Crystal	Space group	System	Method	Remark	E − E(P-6m2 order, 13% unlike pairs) [meV/atom]
Ta2Nb2MoP5 (tantalum niobium molybdenum phosphide)	No. 187	P-6m2 configuration, 20% heteroatomic pairs	AM05	doubtful: it includes the strain energy of another functional's geometry	-3.274